Computed values

Crystal; Space group; Case; experiment; Functional; Remark; Result
Hf1 Ir1 O8 V1 W1; Pmmm; -; -; PBEsol; -; average volume per atom 11.1 Å³ per atom
(010)-oriented C4 Pd1 Pt1 Rb4 surface; C2/m; 8.0 Å film; -; r2SCAN; -; CBM depth below vacuum 1.60 eV
C15 ZrMo₂; Fd3̄m; Zr-site Y (YZr), 1 in 8; -; SCAN; doubtful: it includes the strain energy of another functional's geometry; ΔE_sub 0.92 eV
As1 Ca1 Hg1; P6̄2m; -; -; PET-OMAD-S (machine-learned potential); -; average volume per atom 23.3 Å³ per atom
(100)-oriented Hf1 O6 Sr2 Ti1 surface; I4/m; 5.6 Å film; -; PBEsol; -; CBM depth below vacuum 1.78 eV
orthorhombic MgSiN2; Pna21; (100) surface, 13.3 Å film; -; PBE; -; "average nearest-neighbor distance 1.804 Å; film thickness t from the outermost nuclear positions 11.73 Å; smallest interatomic separation 1.656 Å"
tin monoxide; Pmn2₁; -; SnO (P4/nmm): band gap = 0.7 eV; revTPSS; -; theoretical band gap Eg 1.21 eV
Bi4 I1 K1 O6; P6/mmm; -; -; PBE; -; effective mass of electrons 0.35 m₀
Mg1 S1 Se1 Zn1; P3m1; neutral interstitial H (Hᵢ), 36-atom cell, from the pure elements; -; PET-OMat-S (machine-learned potential); -; formation energy E_f 1.35 eV
Cl6 Cr1 V1; R3; two-dimensional (2D) nanosheet, 2 layers; -; PBE; -; magnetization M 0.62 μB/atom
NaBiTe2; R3m; (11-20) surface, 5.2 Å film; -; PBEsol; -; CBM depth below vacuum 4.26 eV
Co2 Fe3 In1 Ir2; Pmmm; -; -; PBEsol; -; average nearest-neighbor distance around Co (CN = 8) 2.573 Å